First-principles data

Formula & Symmetry & Case & Method & Remark & Result \\
\hline
diamond cubic Si & - & chromium–boron complex (Cr_i–B_Si), charge +1, spin 2, about Cs symmetry, nucleus: Si with 1 B at 2.09 Å and 3 Si at 2.39 Å, 4.32 Å from the atom with the most spin & DD-PBE0 on HSE06 geometries & the isotropic part lacks core polarization & isotropic hyperfine interaction with the ²⁹Si nucleus -8.93 MHz; ²⁹Si dipolar hyperfine coupling T (A∥ = a_iso + 2T) -0.48 MHz \\
InGaZnO4 in a low-density amorphous state at 5.24 g/cm³ & - & O atom (bonded to 2 In and 2 Zn at 1.92 to 2.42 Å), quenched sample no. 1, free of defects & r²SCAN & such values missed their lab check; a learned potential made the glass & ¹⁷O QCC (C_Q) -3.23 MHz; quadrupole asymmetry parameter η 0.86 \\
β-Ga2O3 & C2/m, monoclinic & substitutional fluorine on the oxygen site, 3-fold O site (2 Ga_oct neighbors), q = +1, no phonon-carrier scattering, isotropic average & HSE06 (partly with r2SCAN force constants) + T-matrix and Boltzmann transport & the same calculation in r2SCAN missed its lab check on dopants that give free carriers; the defect's scattering is probably a little low & lattice thermal conductivity (LTC) with 1 × 10^17 defects/cm^3 at T = 300 K 16.2 W/m-K; phonon thermal conductivity at 300 K and a defect density of 1 × 10¹⁸ cm⁻³ 16.2 W/m-K; lattice thermal conductivity κl (300 K, 1e19 defects/cm³) 16.1 W/m-K; κL at 300 K with 1 × 10²⁰ defects/cm³ 15.4 W/m-K; lattice thermal conductivity (LTC) with 1 × 10^21 defects/cm^3 at T = 300 K 11.7 W/m-K \\
6-fold site of α-AlF3(01-12) & - & ligand transfer F* + SiCl3(CH3) → Cl* + SiFCl2(CH3), which hands Cl to a top Al atom (originally bonded to 6 F), cell area 1.92 nm² & HSE06-D3(BJ)//r2SCAN+rVV10 & r2SCAN+rVV10 missed its lab check on barriers; a higher saddle may lie on the way; the barrier may be largely the molecule's release from another site; the saddle may be that of another motion & intrinsic activation energy (relative to the adsorbed reactant) 0.73 eV; ΔETS (relative to the separated reactants) -0.07 eV; backward barrier from the adsorbed product state 1.31 eV; overall barrier height with desorption, max(Ej − Ei) for state j after state i 1.21 eV \\
α-GeSe & Pnma, orthorhombic & substitutional hydrogen on the selenium site & DD-RSH-CAM & this method missed its lab check & highest stable charge q 1 e; q_min (lowest stable charge state) -1 e \\
single gas-phase pair of neutral Ga and Lu atoms & - & lowest-energy state found, zero impact parameter, as a function of c.m. collision energy & scalar-relativistic ωB97M-V & not checked against measurements & distance of closest approach at 1000 eV 0.655 Å; distance of closest approach at 3000 eV 0.479 Å \\
AlN(0001), with three F for every four top Al atoms & - & cell area 1.33 nm² & r2SCAN+rVV10 & one edge is a state of the slab's back; the polar slab has an unscreened field & E_HOMO of the slab (vs. vacuum level) -8.65 eV; lowest empty electronic level of the slab, measured from vacuum -5.05 eV \\
vacuum-separated Hf0.5Zr0.5O2 (100) slab containing 6 cation planes and constructed from the nonpolar orthorhombic structure (space group Pbcn) & - & layered order with alternate Hf and Zr planes, 4.9 × 5.7 × 5.2 Å reference cell for indices, +1.5% biaxial lattice strain, no surface passivation & r2SCAN+rVV10 & not checked against measurements & average Bader charge on the cations of cation plane 1, counting inwards from the surface (mean of the two sides) 2.56 e; average Bader charge on the cations of cation plane 2, counting inwards from the surface (mean of the two sides) 2.68 e; average Bader charge on the cations of cation plane 3, counting inwards from the surface (mean of the two sides) 2.68 e \\